Calculated properties

GaHfNi in P-62m, no. 189, (0001)-plane biaxial strain: -3% by DFT (r2SCAN) -> density of states within about 0.2 eV of the Fermi energy 0.439 states/eV per atom, E_strained − E_unstrained 11.21 meV atom⁻¹, mean in-plane stress (negative in compression) -2.185 GPa
CCr4SZn2 in P-3m1, no. 164 by MVS (remark: not the ground state; doubtful) -> density of states within about 0.2 eV of the Fermi energy 0.727 states/eV per atom, DOS spin polarization near E_F -4.17 %, largest single-site spin moment (m_max) 2.784 μ_B
NbWTe4, sheet, +0.5% uniaxial strain in its plane, at right angles to a shortest lattice vector by WC -> density of states within about 0.2 eV of the Fermi energy 0.690 states/eV per atom
C2Hf3NbSi2 in P3m1, no. 156, uniaxial strain ∥ [1-100]: +4.5% by optB86b-vdW -> density of states within about 0.2 eV of the Fermi energy 0.420 states/eV per atom
BaCdPd2 in Pmmn, no. 59 by r2SCAN+SOC -> density of states within about 0.2 eV of the Fermi energy 0.378 states/eV per atom
Ga2In2Sn3 in P-1, no. 2 by vdW-DF-C09 -> density of states within about 0.2 eV of the Fermi energy 0.443 states/eV per atom
Au2NiPd3 in P4/mmm, no. 123, constrained to the Pd3NiCu2 lattice by PBEsol+SOC -> density of states within about 0.2 eV of the Fermi energy 0.884 states/eV per atom, largest single-site spin moment (m_max) 0.578 μ_B, largest orbital moment magnitude on any atom 0.051 μ_B
AlAuTa2 in I4/mmm, no. 139 by hybrid DFT (HSE06) -> density of states within about 0.2 eV of the Fermi energy 0.344 states/eV per atom, average Fermi velocity 6.972 10⁵ m/s
PbPd5Re in P4/mmm, no. 123 by vdW-DF-C09 -> density of states within about 0.2 eV of the Fermi energy 0.974 states/eV per atom
MoPtS6Sn in P3m1, no. 156 by SCAN -> density of states within about 0.2 eV of the Fermi energy 0.168 states/eV per atom
Ni2Cu in P-3m1, -0.75% biaxial strain in the (0001) plane by revTPSS (remark: doubtful: the cell isn't fully relaxed) -> density of states within about 0.2 eV of the Fermi energy 1.196 states/eV per atom, average Fermi velocity 2.781 10⁵ m/s, DOS spin polarization near E_F -67.74 %, largest single-site spin moment (m_max) 0.482 μ_B, E_strained − E_unstrained 2.298 meV atom⁻¹, mean in-plane stress (negative in compression) -5.302 GPa
body-centered cubic Nb, (110)-plane biaxial strain: -1.6% by r2SCAN+rVV10 -> density of states within about 0.2 eV of the Fermi energy 1.461 states/eV per atom, average Fermi velocity 5.774 10⁵ m/s, E_strained − E_unstrained 4.654 meV atom⁻¹, mean in-plane stress (negative in compression) -2.454 GPa
As2W in C2/m, no. 12, (100)-plane biaxial strain: +1.2% by DFT (r2SCAN) -> density of states within about 0.2 eV of the Fermi energy 0.349 states/eV per atom, E_strained − E_unstrained 4.089 meV atom⁻¹, mean in-plane stress (negative in compression) 3.348 GPa
NbS6W2 in Cm, no. 8 by DFT (LDA) (remark: doubtful: the average over energy may be far from the value at the Fermi level itself, and can even change the other way) -> density of states within about 0.2 eV of the Fermi energy 0.329 states/eV per atom
MoPdTiZr in P4mm, no. 99 by mBEEF -> density of states within about 0.2 eV of the Fermi energy 0.624 states/eV per atom, average Fermi velocity 3.628 10⁵ m/s
In2Bi3Sb in P-6m2, -4.5% uniaxial strain along [0001], other dimensions held by DFT (r2SCAN) (remark: doubtful: the k-mesh, or the interpolation on it, may be too coarse) -> density of states within about 0.2 eV of the Fermi energy 0.457 states/eV per atom, E_strained − E_unstrained 20.29 meV atom⁻¹, uniaxial stress σ (positive in tension) -5.616 GPa